Calculated properties

| crystal | symmetry | system | method | calculated band gap [eV] | observed |
|---|---|---|---|---|---|
| GaBAl2As2Sb2 | Cm | - | LDA | 0.3 | - |
| BaCd2Sb2 | P-3m1 | - | PBEsol | 0.0 | - |
| AgInCl4 | P-1 | - | HSE06@PBE | 3.3 | - |
| In2Al5AsP6 | Cm | - | r2SCAN | 1.8 | - |
| InSbSe3 | - | free-standing 2D crystal | HSE06 | 1.2 | - |
| Nb2O5(100) surface | Pmmn | t_film = 9.5 Å | PBE0@PBE | 4.7 | bulk Nb2O5 (phase not stated): band gap 3.49 eV (approximate) |
| zinc-blende CdS | F-43m | - | HSE06@PBE | 2.0 | band gap 2.4 eV (sphalerite) |
| AuIn4 | Ccce | - | RPBE | 0.0 | - |